La2RuAlO6 (Fm-3m) by PBEsol (remark: doubtful) => volume 11 Å³/atom
tetragonal Ag2 K1 P1 S4 (I-42m), under biaxial strain of +1% in the (100) plane by B3LYP => computed smallest direct gap 3.196 eV
hexagonal tin antimonide (SnSb) (P6/mmm), under an applied pressure of 6 GPa by PET-OMat-S (machine-learned potential) => lowest optical phonon at the zone centre (negative if imaginary) 35.95 cm⁻¹
Li6MnNi2O6 (C2/c) by PBE+U => largest spin moment on one atom 4.580 μB
orthorhombic indium lithium sulfide InLiS (Pma2) by PBEsol => density of states within about 0.4 eV of the Fermi level 0.241 states/eV per atom
orthorhombic zirconium tungsten niobium carbide ZrW2NbC4 (Pmm2), under an applied pressure of 5 GPa by PBEsol => density of states within about 0.2 eV of the Fermi level 0.611 states/eV per atom
trigonal C4 Ge3 Sn1 (P3m1) by PBEsol (remark: doubtful: it includes the strain energy of another functional's geometry) => energy of formation 1.1 eV/atom
rhombohedral Ge1 Pb2 Sn1 (R3m) by PW91 => computed band gap 0.0 eV